Calculated properties

1. NaYS2 (P-3m1): MS2 energy of formation -1.97 eV/atom
2. SrAg$_{2}$Al$_{3}$ (#191): PBEsol (remark: without LO-TO splitting) top optical phonon 352 cm-1
3. IrNi (#59): MACE-MPA-0 (machine-learned potential) shear modulus (Hill average) 118.6 GPa, Young's modulus (Hill average) 312.4 GPa, Poisson's ratio (Hill average) 0.317, longitudinal speed of sound in a polycrystal 5.242 km/s, transverse speed of sound in a polycrystal 2.712 km/s, elastic Debye temperature 385.2 K
4. HfThBr8 (I-4m2): PBEsol volume 29.0 Å³/atom
5. monoclinic Nb$_{6}$C$_{5}$: LDA density of states within about 0.4 eV of the Fermi level 0.361 states/eV per atom
6. KBeP (#194): TPSS hole mass (harmonic mean over directions) 0.429 m_e
7. Ta$_{2}$Al (#139): RPA@r2SCAN energy of formation -0.13 eV/atom; vs experimental value: Ta2Al (P42/mnm): formation enthalpy = -34.2 kJ/mol (298 K, Knudsen effusion mass spectrometry)
8. Hf$_{3}$TaN$_{4}$ (#123), at the lattice parameters of Hf$_{3}$ZrN$_{4}$: r2SCAN density of states within about 0.2 eV of the Fermi level 0.300 states/eV per atom
9. alpha-V2O5 (Pmmn), +0.75% shear strain between [010] and [100]: r2SCAN+D3(BJ)-ATM lowest optical phonon at the zone centre (negative if imaginary) 65.10 cm⁻¹, mean electronic relative permittivity 5.134, long-wavelength refractive index (mean over directions) 2.266; vs experimental value: unstrained V2O5 (Pmmn): electronic permittivity = 4, refractive index = 2.42
10. W$_{2}$IrCo (#139): PBEsol volume 13.8 Å³/atom
11. VCo (#221): r2SCAN density 7.568 g/cm³, mean distance to the nearest neighbour 2.502 Å, lattice constant a 2.889 Å, mean distance from the Co site to its 8 nearest neighbours 2.502 Å
12. NbWSiC$_{3}$ (#156), (10$\bar{1}$0) in-plane biaxial strain of +1.6%: r2SCAN+SOC density of states within about 0.2 eV of the Fermi level 0.413 states/eV per atom, energy relative to the unstrained cell 8.851 meV/atom, mean in-plane stress, positive in tension 7.042 GPa